crystal  space group  theory  result
Cu2FeAsO6  P1  r2SCAN+U  principal component of the electric field gradient at the iron site -2.52 ×10²¹ V/m²; asymmetry parameter of the electric field gradient at Fe 0.74; principal component of the electric field gradient at the arsenic site 1.48 ×10²¹ V/m²; asymmetry parameter of the electric field gradient at As 0.75; As quadrupolar coupling magnitude 11.1 MHz; max. NQR freq. (As) 6.04 MHz
YAu3  Pm-3n  DFT-r2SCAN  principal component of the electric field gradient at the yttrium site 0.00 ×10²¹ V/m²
ordered SrHf0.25Ti0.75O3  Cmmm  DFT-r2SCAN  principal component of the electric field gradient at the strontium site -0.118 ×10²¹ V/m²; asymmetry parameter of the electric field gradient at Sr 0.66; Sr quadrupolar coupling magnitude 0.873 MHz; max. NQR freq. (Sr) 0.140 MHz; principal component of the electric field gradient at the hafnium site -21.3 ×10²¹ V/m²; asymmetry parameter of the electric field gradient at Hf 0.37
Mn2Ru  Cmcm  DFT-r2SCAN  principal component of the electric field gradient at the ruthenium site 1.14 ×10²¹ V/m²; asymmetry parameter of the electric field gradient at Ru 0.28; Ru quadrupolar coupling magnitude 12.7 MHz; max. NQR freq. (Ru) 3.76 MHz